First-principles data

Crystal, Symmetry, System, Theory, Remark, Result
Cu, Fm-3m, "ordered alloy with Os on 1 of 16 Cu sites, neutral Cu15Os cell of symmetry Im-3m, in tension along [110], other stresses relaxed", r²SCAN, "run without spin, though a magnetic state lies lower at the highest stress", lateral strain ε_lat normal to the plane containing the load axis and [001] at 10% longitudinal tensile strain 4.6 %
interstitial Ru in amorphous ZrSiO4, -, "charge +2, Fermi level at mid-gap, mean over cells' lowest sites", HSE06 on r2SCAN geometries, not checked against measurements; a learned potential made the glass, solution energy relative to a free Ru atom -3.48 eV
gas-phase protolysis WH2Cp2 + CH3C(O)OH → WH(CH3C(O)O)Cp2 + H2, -, -, transition-state theory with Eckart tunneling on PW6B95-D3(BJ)//ωB97X-D3(BJ), the same calculation in ωB97M-V missed its lab check on rates, "log10 rate constant (cm3 molecule-1 s-1, 100 °C, high-P limit) -35.9; log10 rate constant (cm3 molecule-1 s-1, 200 °C, high-P limit) -31.3; log10 rate constant (cm3 molecule-1 s-1, 300 °C, high-P limit) -28.3; log10 rate constant (cm3 molecule-1 s-1, 400 °C, high-P limit) -26.2"
reaction 2 NiCp(NO)(g) + 3 Al(CH3)3(g) → Ni2Al3(s) + 2 CpH(g) + HCN(g) + 2 CO(g) + 1/2 N2(g) + 6 CH4(g), -, -, ωB97M(2) with measured sublimation enthalpies and rev-vdW-DF2's formation energy of the solid, the same calculation in ωB97M-V missed its lab check, ΔH_298K for the reaction -6.05 eV
reaction H2* → 2 H* on Si-terminated C54-TiSi2(111) precovered with 10.3 Cl per nm², -, 1.36 nm² cell, r2SCAN+rVV10//rev-vdW-DF2, "the same calculation in rev-vdW-DF2 missed its lab check on clean surfaces' barriers; the layer has a lower arrangement that the search missed; the barrier may be far too high, as the path may not begin at the reactant's lowest pose; the surface itself rearranges; counts from the reactant's rearranged layer; the top may be too high, as its layer is in a higher form than the reactant's; may include a further rebuilding of the surface", transition-state energy relative to the gas-phase reactant 0.35 eV; difference in gas-referenced transition-state energy between the covered and clean surfaces (covered − clean) 0.25 eV
interstitial H in amorphous Ga-Zn oxide (Ga:Zn = 1:2), -, mean over sites, r2SCAN + transition-state theory, a learned potential made the glass; not checked against measurements; in r2SCAN it would probably ionise first at some sites, "log₁₀ Γ (Γ in s⁻¹), minimum-barrier H hop between metal sites, charge -1, T = 100 °C 2.6"
"trimethylsilylated α-cristobalite SiO2(101) (2.4 OSiMe3/nm², 2.4 OH/nm²)", -, "O atom (in COS; bonded to C, and to Si of the surface; accepting an H bond from O) of reacted COS (turned into C2H3OS (with CH3 from the slab, on Si)), coverage 0.61 per nm²", PBEsol ΔSCF on r2SCAN+rVV10 geometries, "its lab check passed, but had no case like this; one of several forms of this termination; other products may be lower", BE(O 1s) relative to E_vac of the surface prior to adsorption (single-line experimental calibration) 537.86 eV; O 1s BE shift from the substrate signal 0.63 eV
a 6-atom Nb cluster on bare monoclinic HfO2(-111), -, unreacted with the surface, r2SCAN+rVV10, this method missed its lab check; the flat form isn't level, flat-lying to heaped or upright conversion energy -0.96 eV
aqueous [AsO(C2H3O2)2(OH)2]⁻, -, "trigonal bipyramidal, singlet, ligand bound by 2 carboxyl O; ligand, in any protonation state: acetate", ωB97M-V/SMD//B3LYP-D4 with 12 explicit outer waters, -, total IAO charge of the explicit outer hydration shell -0.37 e
α-gallium mononitride, -, "ruthenium incorporated on the gallium sublattice (RuGa), charge +2, spin 1/2, about Cs symmetry, nucleus: Ga with 4 N at 1.92 to 2.03 Å, 3.2 Å from the atom with the most spin, mean of 2 alike", DD-PBE0 on HSE06 geometries, -, ⁶⁹Ga quadrupole coupling constant 27.5 MHz; Voronoi spin population of the atom 0.003 electrons
diamond (carbon), -, "rhodium on a lattice site (RhC), net spin 1 μB at charge 0 and 0 μB at charge -1", DD-r2SCAN, the spin is unsure; such values missed their lab check, "E_rel (q = 0, from the q = -1 geometry) 0.35 eV; mean number of phonons emitted (Huang–Rhys factor) on relaxing in charge state 0 from the charge -1 geometry 13; effective phonon frequency ħΩ for charge state 0 in the 0/-1 configuration coordinate diagram 28 meV; E_rel (q = -1, from the q = 0 geometry) 0.26 eV; mean number of phonons emitted (Huang–Rhys factor) on relaxing in charge state -1 from the charge 0 geometry 7.6; effective phonon frequency ħΩ for charge state -1 in the 0/-1 configuration coordinate diagram 34 meV"
a free-standing (111) film of 5 cation layers cut from non-polar orthorhombic (Pbcn) ZrO2, -, "indexed on a 5.0 × 5.6 × 5.2 Å cell, with 4 H2O taken up on each face per 48 Å² cell", LDA on r2SCAN+rVV10 geometries, the same calculation in r2SCAN+rVV10 missed its lab check; the Pbcn crystal isn't quite a minimum; the bare film is only metastable, "average adsorption energy E_ads per H2O molecule, referenced to the clean slab (negative if favourable) -1.579 eV"
bare amorphous InGaZnO4, -, "etch step COF2(g) → COF (on 1 Ga and 1 O) + F (on 2 Zn), with the surface's O-Ga and In-O formed (COF2 breaking its C-F bond), 1.16 nm² cell", r2SCAN+rVV10, not checked against measurements; one patch of a glass that a learned potential made, energy of reaction (infinitely separated reactants to product) -1.94 eV
the reaction SiH3OCH3* → CH3O* + SiH3* on Si-terminated HfSi(210) (axes b < c < a), -, -, RPBE//rev-vdW-DF2, not checked against measurements, energy of reaction with all species adsorbed separately -0.32 eV
reaction IrO(MeCp)* → Ir(MeCp)* + O* on Ir(100), -, -, optB88-vdW//rev-vdW-DF2, "this method puts whole depositions too far uphill; an adsorbate's ring lies on the surface, and has nearly left its metal", energy of reaction with all species adsorbed separately -0.44 eV
dissociative ionization of gas-phase Zn(SiCl3)Cl by electron impact to give Zn(SiCl3)⁺ + Cl + 2e⁻, -, -, CCSD(T)//ωB97X-D3(BJ), not checked against measurements, "E_th (thermochemical, 0 K) 11.79 eV"